{"formula": "PtCu3", "sg": "Pm-3m", "case": "(111) surface, 10.6 Å film", "xc": "AM05", "specific surface energy [J m⁻²]": 2.0}
{"formula": "hafnium(IV) oxide (100)", "sg": "P4_2/nmc", "case": "3.6 Å film", "xc": "optB88-vdW", "remark": "doubtful: it includes the strain energy of another functional's geometry", "specific surface energy [J m⁻²]": 1.3}
{"formula": "AuGeP2 (110)", "sg": "I-42d", "case": "9.8 Å film", "xc": "r2SCAN", "specific surface energy [J m⁻²]": 0.6}
{"formula": "Mg3Gd2Ni2 (110)", "sg": "Cmmm", "case": "11.4 Å film", "xc": "PET-OMat-S (machine-learned potential)", "specific surface energy [J m⁻²]": 0.9}
{"formula": "B2NP (11-20)", "sg": "R3m", "case": "4.4 Å film", "xc": "r2SCAN", "specific surface energy [J m⁻²]": 1.0}
{"formula": "Fe4Rh5Cu", "sg": "P4/mmm", "case": "(101) surface, 5.8 Å film", "xc": "HSE06", "remark": "doubtful: it includes the strain energy of another functional's geometry", "specific surface energy [J m⁻²]": 2.4}
{"formula": "RhTeS2", "sg": "R-3m", "case": "(11-20) surface, 8.8 Å film", "xc": "PBEsol", "specific surface energy [J m⁻²]": 0.7}
{"formula": "Ta5Ru", "sg": "C2/m", "case": "(100) surface, 14.5 Å film", "xc": "MACE-MPA-0 (machine-learned potential)", "specific surface energy [J m⁻²]": 2.9}
{"formula": "AuCu2 (110)", "sg": "I4/mmm", "case": "10.8 Å film", "xc": "r2SCAN", "specific surface energy [J m⁻²]": 1.2}
{"formula": "InNiO3", "sg": "R3c", "case": "(11-20) surface, 7.8 Å film", "xc": "PBEsol+U", "remark": "doubtful: it includes the strain energy of another functional's geometry", "specific surface energy [J m⁻²]": 1.2}
{"formula": "Ca2MgSe3 (100)", "sg": "Immm", "case": "8.1 Å film", "xc": "HSE06", "specific surface energy [J m⁻²]": 0.8}
{"formula": "Rh5Zn4Si (110)", "sg": "P4/mmm", "case": "4.2 Å film", "xc": "HSE06", "remark": "doubtful: it includes the strain energy of another functional's geometry", "specific surface energy [J m⁻²]": 1.9}
{"formula": "BaAu (100)", "sg": "Pnma", "case": "12.4 Å film", "xc": "rMS-RPBEl", "remark": "doubtful: it includes the strain energy of another functional's geometry", "specific surface energy [J m⁻²]": 0.5}
{"formula": "Mg4In4Sn (001)", "sg": "I4/mmm", "case": "8.8 Å film", "xc": "PBEsol", "specific surface energy [J m⁻²]": 0.7}
{"formula": "Ba2SnTe3 (11-20)", "sg": "P-3m1", "case": "7.1 Å film", "xc": "HSE06", "specific surface energy [J m⁻²]": 0.5}
{"formula": "NaLiSeO4 (100)", "sg": "I-4", "case": "13.2 Å film", "xc": "HSE06", "specific surface energy [J m⁻²]": 0.3}